{"compound": "Pd2SSe3", "space_group": "P2_1, No. 4", "system": "+1.5% biaxial strain in the (001) plane", "method": "DFT (r2SCAN)", "DOS within ~0.4 eV of E_F [states/eV per atom]": 0.315}
{"compound": "NiRu3Si8", "space_group": "Pm-3m, No. 221", "method": "DFT-PBE", "DOS within ~0.4 eV of E_F [states/eV per atom]": 0.494}